Formula; Symmetry; Case; Functional; Remark; Result; expt.
Zr2CO; P4/mmm; -; PBEsol; -; bulk modulus 237 GPa; -
tetragonal Ti3RuAg4; P4/mmm; -; r2SCAN; -; formation energy -0.1 eV per atom; -
rhombohedral MgYScHfO6; R3; -; HSE06; -; calculated smallest direct gap 6.366 eV; -
orthorhombic Rb3NaCuI5; Imm2; -; HSE06; -; "density 4.012 g/cm³; mean distance to the nearest neighbour 3.204 Å; lattice constant a 4.583 Å; lattice constant b 6.451 Å; lattice constant c 27.37 Å; mean distance from Na to its 5 nearest neighbours 3.093 Å"; -
MoAs2; C2/m; +4.5% uniaxial strain along [001]; MACE-MPA-0 (machine-learned potential); without LO-TO splitting; highest zone-center phonon frequency 247 cm⁻¹; -
VPt; P4/mmm; -; OFR2; doubtful: the average over energy may be far from the value at the Fermi level itself, and can even change the other way; density of states within about 0.2 eV of the Fermi level 0.661 states/eV per atom; -
Na5Li3S4; Pm; -; HSE06; -; formation energy -1.2 eV per atom; -
MgO; Fm-3m; +4.5% shear strain between [001] and [110]; r²SCAN+D3(BJ); -; calculated smallest direct gap 5.640 eV; unstrained MgO (Fm-3m): band gap 7.7 eV (approximate)
tetragonal CrGe2; I4/mmm; using the CrSi2 cell parameters; LDA; without LO-TO splitting; highest zone-center phonon frequency 350 cm⁻¹; -
zinc-blende Si0.5Ge0.5; -; +0.5% (111) biaxial strain; Tersoff (force field); -; "energy relative to the unstrained cell 0.662 meV/atom; mean in-plane stress, positive in tension 0.990 GPa"; -
Ca3Cd2Se4Te; Cm; -; r2SCAN; -; formation energy -1.6 eV per atom; -
Ga4B2PSb5; P3m1; -; HSE06; -; calculated band gap 0.3 eV; -